DFT results

F in place of N at the 180° domain wall on (21-30) in wurtzite GaN (an IDB* with a kink every 2½ cells, whose step moves those kinks, charge +2, one defect per 87 Å² of wall) was studied in PBEsol on r2SCAN+rVV10 geometries (remark: not checked against measurements), where its energy barrier for moving the defect-free domain wall over the same wall area equals 1.095 eV.
Within PBEsol on r2SCAN+rVV10 geometries, Zn in place of Al at the 180° domain wall on (10-10) in wurtzite AlN (the zigzag inversion boundary IDB*, charge -1, one defect per 185 Å² of wall, wall moving held flat) (remark: not checked against measurements) is found to have an energy barrier for moving the defect-free domain wall over the same wall area of 5.594 eV.